crystal  space group  system  theory  cell volume per atom [A^3/atom]
Ga₃O₇V  R3m  under biaxial strain of +1% in the (112̄0) plane  DFT (PBEsol)  12.0
I₂KTl  R3m  -  r2SCAN+SOC  44.4
Sc2SnO5  Cmc21  -  DFT (PBEsol)  11.7
Cl₂Cs₂F₄Ti  C2/m  at a pressure of 2 GPa  PET-OMat-S (machine-learned potential)  22.2
ScInN2  Pmm2  -  r2SCAN meta-GGA  12.0
MoSi2-type AlAu₂  I4/mmm  under biaxial strain of +0.5% in the (001) plane  MACE-MPA-0 (machine-learned potential)  17.0
pyrite-type GeN₂  Pa3̄  at a pressure of 10 GPa  DFT (PBEsol)  8.3
Ba₂O₈Sn₃  C2/m  under biaxial strain of +1.5% in the (001) plane  r2SCAN meta-GGA  16.5